B2GP-PLYP-D3(BJ)//ωB97X-D3(BJ) predicts that the gas-phase dissociative electron attachment e⁻ + MgCp(SMe) → Mg(SMe) + Cp⁻ (remark: not checked against measurements) has an E_th (thermochemical, 0 K) of 1.73 eV.